amorphous In-Zn oxide (In:Zn = 1:5), O atom (neighbours Zn at 1.92 Å (which has 5 O), Zn at 1.93 Å (4 O), Zn at 1.95 Å (4 O), Zn at 2.06 Å (5 O)), defect-free, quenched sample 1, 1 eV broadening, energy scale calibrated to ZnO's measured peak by LAK with a full core hole on r2SCAN geometries (remark: such values missed their lab check; a learned potential made the glass) => O K-edge absorption onset at a cross section of 0.25 Mb 532.44 eV, centroid energy of the O K-edge absorption spectrum between 528 and 548 eV 538.74 eV, O K-edge XAS peak position (1st of 2 peaks) 535.8 eV, energy of the 2nd of 2 peaks in the O K-edge XANES 538.7 eV
a-In-Zn-O (cation ratio In:Zn = 1:2), O atom (neighbours Zn at 2.07 Å (which has 3 O), Zn at 2.07 Å (4 O), Zn at 2.11 Å (5 O), Zn at 2.13 Å (5 O), Zn at 2.32 Å (5 O); 2.67 Å from the defect) at an O vacancy (charge 0; the missing O was bonded to 4 Zn; nearest metals Zn at 1.4 Å, Zn at 1.6 Å, Zn at 1.7 Å, Zn at 2.3 Å and Zn at 3.1 Å), convolved with a 1 eV broadening function, energies calibrated on the observed peak of ZnO by r2SCAN with a full core hole (remark: such values missed their lab check; a learned potential made the glass) => O K-edge absorption onset at a cross section of 0.25 Mb 531.50 eV, centroid energy of the O K-edge absorption spectrum between 528 and 548 eV 538.24 eV, O K-edge XAS peak position (1st of 4 peaks) 533.9 eV, energy of the 2nd of 4 peaks in the O K-edge XANES 537.2 eV, oxygen K-edge NEXAFS peak position (3rd peak out of 4) 542.0 eV, energy position of peak 4 of 4 in the O K-edge X-ray absorption near-edge structure 546.5 eV